Compound & System & Method & Remark & Adsorption energy (negative if bound) [eV] & Change in adsorption energy from the clean surface (positive if weaker) [eV] \\
\hline
SiCl4 adsorbed on Si-terminated PtSi(011) (axes b < a < c) precovered with 3.8 PF3 per nm² & 1.58 nm² cell & rev-vdW-DF2 & this method missed its lab check on clean surfaces; the layer has a lower arrangement that the search missed & -0.35 & 0.04 \\